compound; symmetry; system; experiment; functional; remark; result
tetragonal BaAgGa3; No. 107; -; -; DFT-PBEsol; -; bulk elastic modulus 57 GPa
cubic Li2MgIn; No. 225; (110) face, t_film = 9.4 Å; -; DFT (r2SCAN); -; WF 3.64 eV
trigonal Y2Cu6Al; No. 164; substitutional Sc impurity at the Y site, 1-in-6 replacement; -; hybrid DFT (HSE06); -; electronic density of states near the Fermi level (within about 0.4 eV) 0.385 states/eV per atom
rhombohedral SrAuAg2; No. 160; substitutional Cd impurity at the Ag site (10-fold site), 1-in-16 replacement; -; DFT (r2SCAN); -; "a-axis length 4.706 Å; c-axis lattice parameter 15.50 Å; average nearest-neighbor distance at the 10-coordinate dopant site 3.095 Å; ΔV/V (per-atom volumes) 0.707 %"
CaMg2Cu2; I4/mmm; Zn substituting for Cu, 1 in 10; -; hybrid DFT (HSE06); doubtful: it includes the strain energy of another functional's geometry; substitutional energy -0.15 eV
orthorhombic SrLaPd2As2; No. 44; -; -; DFT (r2SCAN); -; E_form -1.26 eV/atom
monoclinic TaWMo2S8; No. 6; -; -; r²SCAN+D3(BJ)-ATM; -; electronic density of states near the Fermi level (within about 0.4 eV) 0.228 states/eV per atom
monoclinic TiRh2Fe; No. 12; -; -; DFT-PBEsol; -; "a-axis length 5.429 Å; b 5.432 Å; c-axis lattice parameter 3.583 Å; calculated density 9.729 g/cm^3; mean NN distance 2.626 Å; mean bond length at the Fe site for 12-fold coordination 2.656 Å"
orthorhombic RbO4Br; No. 62; -; -; DFT-PBEsol; -; E_form -0.49 eV/atom
monoclinic La2Ir2Cu; No. 12; neutral Cu vacancy, 30-atom supercell, elemental reference states; -; hybrid DFT (HSE06); doubtful: it includes the strain energy of another functional's geometry; formation energy E_f 1.13 eV
tetragonal YCu4; No. 139; (001) face, t_film = 6.7 Å; -; DFT (LDA); -; electronic density of states near the Fermi level (within about 0.2 eV) 0.426 states/eV per atom
tetragonal ordered Zr0.6Ti0.4N; No. 139; neutral Zr vacancy (site 1 of 2), 50-atom supercell, elemental reference states; -; hybrid DFT (HSE06); doubtful: it includes the strain energy of another functional's geometry; formation energy E_f 2.89 eV
BaSi2; P4332; Be substituting for Si, 6.25% Be; undoped BaSi2 (Pnma): band gap = 1.3 eV; HSE12; doubtful: a hybrid seldom loses a moment, so this one has probably kept a false state from its start; "theoretical maximum gap around the Fermi energy 0.246 eV; theoretical occupied-unoccupied gap 0.246 eV; cell spin magnetic moment 0.000 μB; highest spin moment of any atom 0.000 μB"
tetragonal ScPd5Ag2; No. 139; (100) face, t_film = 9.9 Å; -; v2-sregTM; -; WF 4.61 eV
trigonal Co4NiCu; No. 156; (11-20) face, t_film = 6.1 Å; -; vdW-DF; -; magnetic moment 1.26 μ_B/atom
triclinic V3Mn2ReCo3Pt3; No. 2; -; -; MACE-MPA-0 (machine-learned potential); -; "aggregate shear-wave velocity VS 3.044 km s⁻¹; Debye characteristic temperature from elastic data 426.4 K"
ZrSnSe4; -; substitutional Ga impurity at the Sn site in a sheet, doped with 16.7% gallium; -; DFT (r2SCAN); -; "out-of-plane distance between the outermost atoms 3.542 Å; per-atom area change ΔA/A0 -0.856 %"
ThCuAsO; P4/nmm; -; -; DFT-PBEsol; -; volume 16.1 Å3/atom
RuCu4Ni4; I4/mmm; -; -; DFT (r2SCAN); -; E_form 0.13 eV/atom
rhombohedral BaSrNCl; No. 160; substitutional K impurity at the Sr site, 1-in-7 replacement; -; AM05; -; "cell spin magnetic moment 1 μB; highest spin moment of any atom 0.212 μB"
monoclinic PbCd3S4; No. 8; -; -; DFT (r2SCAN); -; volume 26.1 Å3/atom
tetragonal Y2PdGa7; No. 115; substitutional Cd impurity at the Ga site (site 2 of 5), 1-in-28 replacement; -; DFT-PBEsol; -; electronic density of states near the Fermi level (within about 0.4 eV) 0.301 states/eV per atom
rhombohedral MgSn4Te5; No. 166; -; -; DFT-PBEsol; -; bulk elastic modulus 47 GPa
Hf5RuRh4; P4/mmm; -; -; DFT (r2SCAN); -; "a-axis length 3.299 Å; c-axis lattice parameter 15.73 Å; calculated density 13.63 g/cm^3; mean NN distance 2.812 Å; shortest interatomic distance 2.808 Å"
hexagonal TiIrP; No. 189; (10-10) face, t_film = 5.4 Å; -; DFT (r2SCAN); -; "mean NN distance 2.417 Å; separation of the film's two opposite outermost atomic planes 3.904 Å; shortest interatomic distance 2.368 Å"
Ti3MoCo2Si3; Amm2; (010) surface, 16.1 Å film; -; hybrid DFT (HSE06); -; electronic density of states near the Fermi level (within about 0.2 eV) 0.413 states/eV per atom
orthorhombic NiO2F; No. 20; neutral O self-interstitial, 32-atom supercell, elemental reference states; -; DFT (r2SCAN); doubtful: the cells may be in different spin or electronic states, so their differences needn't come from the stated change; formation energy E_f -0.88 eV
TiNbMoGa; P4mm; -; -; TASK; -; electronic density of states near the Fermi level (within about 0.4 eV) 0.422 states/eV per atom
orthorhombic Au5Ag6Ga; No. 71; (001) face, t_film = 11.9 Å; -; HISS; -; electronic density of states near the Fermi level (within about 0.2 eV) 0.260 states/eV per atom
trigonal WSi2C3; No. 156; -; -; HSE12s; -; electronic density of states near the Fermi level (within about 0.4 eV) 0.230 states/eV per atom
monoclinic In7FeSe8; No. 6; mid pair; -; r²SCAN+rVV10; -; "cell spin magnetic moment 8 μB; highest spin moment of any atom 3.463 μB"
trigonal HfNi2As2; No. 164; (11-20) face, t_film = 5.9 Å; -; hybrid DFT (HSE06); -; theoretical band gap 0.00 eV